Calculated properties

## Na₃V₆N₁₁ [P4bm, no. 100], at 5 GPa
r2SCAN+rVV10 results
conduction-band effective mass: 1.62 m0

## KLiNb₂Se₄ [P3̄m1, no. 164]
DFT-PBE results
conduction-band effective mass: 0.78 m0

## Ge₃Si₇ [Cm, no. 8], [010] axis strained uniaxially by -1.6%
DFT-PBE results
remark: doubtful: the gap is so narrow that the bands may be inverted
conduction-band effective mass: 0.26 m0

## La₂YLuO₆ [P3m1, no. 156], (0001) biaxial strain, ε = -2.25%
DFT-PBEsol results
remark: doubtful
conduction-band effective mass: 1.41 m0